Computed values

1. α-quartz SiO2(0001) surface with 9.7 geminal silanols/nm², band of the Si-O stretch of OH bonded to Si (3 modes per cell) at the reacting site before the step O-H* + SiMe3(NMe2) → O-SiMe3* + HNMe2, in-plane cell area of 1.4 nm²: r²SCAN+rVV10 (remark: such values missed their lab check in r2SCAN+rVV10; less sure, as it couples to atoms that were held) harmonic wavenumber (intensity-weighted mean) 925 cm-1, harmonic wavenumber with D in place of H 924 cm-1